Simulation summary

rhombohedral Cs2Pb(TeO3)2 in R-3m by DFT-r2SCAN => mean Bader charge on cesium atoms 0.88 e, mean Bader charge on lead atoms 1.42 e, mean Bader charge on tellurium atoms 2.14 e, mean Bader charge on oxygen atoms -1.24 e
monoclinic La6Ga2C in P21/c by DFT-r2SCAN => DOS at the Fermi level 0.86 per eV per atom
trigonal K3AgMo2O8 in P-3m1 by DFT-r2SCAN => m*_DOS (electrons) 14 m_e, effective conduction band density of states (300 K) 1.3e+21 cm⁻³, energy offset of the second conduction band from the first 0.01 eV, hole effective mass 24 m_e, hole DOS effective mass 19 m_e, valence band effective density of states Nv at 300 K 2.1e+21 cm⁻³
orthorhombic BaNi5Ge2 in Immm by DFT-r2SCAN => PDOS(EF) of barium 5d orbitals per eV per atom of Ba 0.51, PDOS(EF) of nickel 3d orbitals per eV per atom of Ni 0.60, PDOS(EF) of germanium 4s orbitals per eV per atom of Ge 0.028, PDOS(EF) of germanium 4p orbitals per eV per atom of Ge 0.49